r2SCAN run on tetragonal ordered Mg0.5Hg0.5SnP2 (space group I-4, no. 82) finished: elastic stiffness coefficient c13 = 51.73 GPa, elastic stiffness coefficient c33 = 89.67 GPa, elastic stiffness coefficient c44 = 42.30 GPa, Poisson's ratio (Voigt–Reuss–Hill average) = 0.293, longitudinal sound velocity v_l (polycrystalline) = 4.684 km/s, polycrystalline transverse sound velocity = 2.532 km/s
HSE06 run on tetragonal HfTiNbGa (space group P4mm, no. 99) finished: elastic stiffness coefficient c13 = 94.51 GPa, elastic stiffness coefficient c33 = 167.4 GPa, elastic stiffness coefficient c44 = 77.55 GPa, Poisson's ratio (Voigt–Reuss–Hill average) = 0.362
r2SCAN run on trigonal ordered Al0.5In0.5N (space group P3m1, no. 156) finished: elastic stiffness coefficient c13 = 98.05 GPa, elastic stiffness coefficient c33 = 350.8 GPa, elastic stiffness coefficient c44 = 67.19 GPa, Poisson's ratio (Voigt–Reuss–Hill average) = 0.291, empirically estimated Vickers hardness = 12.36 GPa, longitudinal sound velocity v_l (polycrystalline) = 7.138 km/s
r2SCAN run on rhombohedral Ba2BiBr (space group R-3m, no. 166) finished: elastic stiffness coefficient c13 = 15.02 GPa, elastic stiffness coefficient c33 = 23.17 GPa, elastic stiffness coefficient c44 = 15.12 GPa, Poisson's ratio (Voigt–Reuss–Hill average) = 0.254, longitudinal sound velocity v_l (polycrystalline) = 2.647 km/s, polycrystalline transverse sound velocity = 1.519 km/s
HISS run on hexagonal LaPt (space group P63/mmc, no. 194) finished: elastic stiffness coefficient c13 = 59.73 GPa, elastic stiffness coefficient c33 = 133.4 GPa, elastic stiffness coefficient c44 = 22.06 GPa, Poisson's ratio (Voigt–Reuss–Hill average) = 0.382, longitudinal sound velocity v_l (polycrystalline) = 3.367 km/s, polycrystalline transverse sound velocity = 1.471 km/s
r²SCAN+D3(BJ) run on trigonal ordered In0.5Ga0.5Te (space group P3m1, no. 156) finished: elastic stiffness coefficient c13 = 10.16 GPa, elastic stiffness coefficient c33 = 27.66 GPa, elastic stiffness coefficient c44 = 7.94 GPa, Poisson's ratio (Voigt–Reuss–Hill average) = 0.261
PBEsol run on tetragonal PdNi3 (space group I4/mmm, no. 139) finished: elastic stiffness coefficient c13 = 176.6 GPa, elastic stiffness coefficient c33 = 301.1 GPa, elastic stiffness coefficient c44 = 127.3 GPa, largest local magnetic moment (spin contribution) = 0.745 μ_B, Poisson's ratio (Voigt–Reuss–Hill average) = 0.311, longitudinal sound velocity v_l (polycrystalline) = 5.823 km/s
PBEsol run on KBaSb (space group P-62m) finished: elastic stiffness coefficient c13 = 15.00 GPa, elastic stiffness coefficient c33 = 45.31 GPa, elastic stiffness coefficient c44 = 15.01 GPa, Poisson's ratio (Voigt–Reuss–Hill average) = 0.263, longitudinal sound velocity v_l (polycrystalline) = 3.176 km/s, polycrystalline transverse sound velocity = 1.802 km/s
PBEsol run on hexagonal NbAg2 (space group P6/mmm, no. 191), on the lattice of NbCu2 finished: elastic stiffness coefficient c13 = 245.1 GPa, elastic stiffness coefficient c33 = 734.0 GPa, elastic stiffness coefficient c44 = 99.73 GPa, Poisson's ratio (Voigt–Reuss–Hill average) = 0.341, longitudinal sound velocity v_l (polycrystalline) = 7.075 km/s, polycrystalline transverse sound velocity = 3.472 km/s
PBEsol run on tetragonal ordered Mg0.25Cd0.5Zn0.25Se (space group P-42m, no. 111) finished: elastic stiffness coefficient c13 = 46.96 GPa, elastic stiffness coefficient c33 = 65.92 GPa, elastic stiffness coefficient c44 = 25.42 GPa, Poisson's ratio (Voigt–Reuss–Hill average) = 0.352, longitudinal sound velocity v_l (polycrystalline) = 3.933 km/s, polycrystalline transverse sound velocity = 1.877 km/s
LDA run on rhombohedral KSnS2 (space group R-3m, no. 166) finished: elastic stiffness coefficient c13 = 33.86 GPa, elastic stiffness coefficient c33 = 78.10 GPa, elastic stiffness coefficient c44 = 29.83 GPa, Poisson's ratio (Voigt–Reuss–Hill average) = 0.315, longitudinal sound velocity v_l (polycrystalline) = 4.268 km/s, polycrystalline transverse sound velocity = 2.220 km/s
PBEsol run on tetragonal Pd5Mn2Sb (space group I4/mmm, no. 139) (remark: not the ground state) finished: elastic stiffness coefficient c13 = 144.9 GPa, elastic stiffness coefficient c33 = 202.8 GPa, elastic stiffness coefficient c44 = 72.22 GPa, largest local magnetic moment (spin contribution) = 3.823 μ_B, Poisson's ratio (Voigt–Reuss–Hill average) = 0.352, longitudinal sound velocity v_l (polycrystalline) = 4.742 km/s
r2SCAN run on tetragonal CuInSiTe4 (space group I-4, no. 82) finished: elastic stiffness coefficient c13 = 27.21 GPa, elastic stiffness coefficient c33 = 45.32 GPa, elastic stiffness coefficient c44 = 26.40 GPa, Poisson's ratio (Voigt–Reuss–Hill average) = 0.266, longitudinal sound velocity v_l (polycrystalline) = 3.205 km/s, polycrystalline transverse sound velocity = 1.809 km/s
LDA run on tetragonal CsLi2Cl3 (space group P-4m2, no. 115) finished: elastic stiffness coefficient c13 = 24.29 GPa, elastic stiffness coefficient c33 = 33.03 GPa, elastic stiffness coefficient c44 = 17.08 GPa, Poisson's ratio (Voigt–Reuss–Hill average) = 0.316, longitudinal sound velocity v_l (polycrystalline) = 3.793 km/s, polycrystalline transverse sound velocity = 1.969 km/s
PBEsol run on rhombohedral HgIrF6 (space group R-3, no. 148) finished: elastic stiffness coefficient c13 = 25.77 GPa, elastic stiffness coefficient c33 = 49.13 GPa, elastic stiffness coefficient c44 = 14.73 GPa, largest local magnetic moment (spin contribution) = 0.551 μ_B, Poisson's ratio (Voigt–Reuss–Hill average) = 0.364, longitudinal sound velocity v_l (polycrystalline) = 2.288 km/s
PBEsol run on rhombohedral AlZn2SbO6 (space group R3, no. 146), on the lattice of ScZn2SbO6 finished: elastic stiffness coefficient c13 = 57.10 GPa, elastic stiffness coefficient c33 = 227.8 GPa, elastic stiffness coefficient c44 = 53.76 GPa, Poisson's ratio (Voigt–Reuss–Hill average) = 0.274, longitudinal sound velocity v_l (polycrystalline) = 6.289 km/s, polycrystalline transverse sound velocity = 3.511 km/s
LDA run on tetragonal Mn4Co3Fe (space group P4/mmm, no. 123) finished: elastic stiffness coefficient c13 = 215.9 GPa, elastic stiffness coefficient c33 = 327.5 GPa, elastic stiffness coefficient c44 = 160.8 GPa, largest local magnetic moment (spin contribution) = 2.548 μ_B, magnetocrystalline anisotropy energy (positive for an easy axis) = -0.008 meV/atom, uniaxial magnetocrystalline anisotropy constant K_u (positive for easy axis) = -0.129 MJ/m³
r2SCAN run on Ta2In (space group I4/mmm) finished: elastic stiffness coefficient c13 = 103.2 GPa, elastic stiffness coefficient c33 = 215.8 GPa, elastic stiffness coefficient c44 = 113.9 GPa, Poisson's ratio (Voigt–Reuss–Hill average) = 0.290
r2SCAN run on rhombohedral Mg2LaTaO6 (space group R3, no. 146) finished: elastic stiffness coefficient c13 = 69.47 GPa, elastic stiffness coefficient c33 = 201.0 GPa, elastic stiffness coefficient c44 = 59.77 GPa, Poisson's ratio (Voigt–Reuss–Hill average) = 0.281, longitudinal sound velocity v_l (polycrystalline) = 5.883 km/s, polycrystalline transverse sound velocity = 3.249 km/s
PBEsol run on rhombohedral Rb2SnSe2O8 (space group R-3m, no. 166) finished: elastic stiffness coefficient c13 = 23.98 GPa, elastic stiffness coefficient c33 = 71.85 GPa, elastic stiffness coefficient c44 = 18.39 GPa, Poisson's ratio (Voigt–Reuss–Hill average) = 0.299, longitudinal sound velocity v_l (polycrystalline) = 3.770 km/s, polycrystalline transverse sound velocity = 2.020 km/s
N12 run on SrPbMgH6 (space group P3m1) finished: elastic stiffness coefficient c13 = 19.01 GPa, elastic stiffness coefficient c33 = 78.00 GPa, elastic stiffness coefficient c44 = 36.77 GPa, Poisson's ratio (Voigt–Reuss–Hill average) = 0.146, longitudinal sound velocity v_l (polycrystalline) = 3.928 km/s, polycrystalline transverse sound velocity = 2.529 km/s
HSE06 run on CrGa (space group P4/nmm) finished: elastic stiffness coefficient c13 = 134.0 GPa, elastic stiffness coefficient c33 = 187.7 GPa, elastic stiffness coefficient c44 = 132.8 GPa, Poisson's ratio (Voigt–Reuss–Hill average) = 0.265, longitudinal sound velocity v_l (polycrystalline) = 6.121 km/s, polycrystalline transverse sound velocity = 3.459 km/s
r2SCAN run on tetragonal Ta2Re (space group I4/mmm, no. 139) finished: elastic stiffness coefficient c13 = 172.1 GPa, elastic stiffness coefficient c33 = 414.9 GPa, elastic stiffness coefficient c44 = 137.0 GPa, Poisson's ratio (Voigt–Reuss–Hill average) = 0.279, longitudinal sound velocity v_l (polycrystalline) = 4.952 km/s, polycrystalline transverse sound velocity = 2.742 km/s
optB88-vdW run on tetragonal MgPd2Ag (space group P4/mmm, no. 123) finished: elastic stiffness coefficient c13 = 107.5 GPa, elastic stiffness coefficient c33 = 127.5 GPa, elastic stiffness coefficient c44 = 71.16 GPa, Poisson's ratio (Voigt–Reuss–Hill average) = 0.350, longitudinal sound velocity v_l (polycrystalline) = 4.301 km/s, polycrystalline transverse sound velocity = 2.066 km/s
r²SCAN+D3(BJ) run on trigonal Li2HfBr6 (space group P-31m, no. 162) finished: elastic stiffness coefficient c13 = 4.19 GPa, elastic stiffness coefficient c33 = 23.52 GPa, elastic stiffness coefficient c44 = 4.53 GPa, Poisson's ratio (Voigt–Reuss–Hill average) = 0.253
PBEsol run on tetragonal Na2I3BrF2 (space group I4mm, no. 107) finished: elastic stiffness coefficient c13 = 6.88 GPa, elastic stiffness coefficient c33 = 36.66 GPa, elastic stiffness coefficient c44 = 5.57 GPa, Poisson's ratio (Voigt–Reuss–Hill average) = 0.334
r2SCAN run on Ta2Pb (space group I4/mmm) finished: elastic stiffness coefficient c13 = 104.2 GPa, elastic stiffness coefficient c33 = 248.0 GPa, elastic stiffness coefficient c44 = 89.24 GPa, Poisson's ratio (Voigt–Reuss–Hill average) = 0.284, longitudinal sound velocity v_l (polycrystalline) = 4.076 km/s, polycrystalline transverse sound velocity = 2.238 km/s
PBEsol run on tetragonal IrNi8 (space group I4/mmm, no. 139) finished: elastic stiffness coefficient c13 = 193.0 GPa, elastic stiffness coefficient c33 = 328.8 GPa, elastic stiffness coefficient c44 = 152.7 GPa, largest local magnetic moment (spin contribution) = 0.702 μ_B, Poisson's ratio (Voigt–Reuss–Hill average) = 0.301, longitudinal sound velocity v_l (polycrystalline) = 5.874 km/s
HSE06 run on rhombohedral Ca2AuP (space group R3m, no. 160) finished: elastic stiffness coefficient c13 = 21.56 GPa, elastic stiffness coefficient c33 = 55.58 GPa, elastic stiffness coefficient c44 = 14.80 GPa, Poisson's ratio (Voigt–Reuss–Hill average) = 0.290, longitudinal sound velocity v_l (polycrystalline) = 3.629 km/s, polycrystalline transverse sound velocity = 1.972 km/s
r²SCAN+D3(BJ) run on rhombohedral ZrSeHBr (space group R3m, no. 160) finished: elastic stiffness coefficient c13 = 8.05 GPa, elastic stiffness coefficient c33 = 42.75 GPa, elastic stiffness coefficient c44 = 9.19 GPa, Poisson's ratio (Voigt–Reuss–Hill average) = 0.247
r2SCAN run on tetragonal LuAgS2 (space group I41md, no. 109) finished: elastic stiffness coefficient c13 = 46.87 GPa, elastic stiffness coefficient c33 = 83.22 GPa, elastic stiffness coefficient c44 = 21.39 GPa, Poisson's ratio (Voigt–Reuss–Hill average) = 0.327, longitudinal sound velocity v_l (polycrystalline) = 4.054 km/s, polycrystalline transverse sound velocity = 2.055 km/s
PBEsol run on Fr2ZrH6 (space group P-3m1) finished: elastic stiffness coefficient c13 = 9.31 GPa, elastic stiffness coefficient c33 = 15.85 GPa, elastic stiffness coefficient c44 = 10.73 GPa, Poisson's ratio (Voigt–Reuss–Hill average) = 0.242, longitudinal sound velocity v_l (polycrystalline) = 2.246 km/s, polycrystalline transverse sound velocity = 1.310 km/s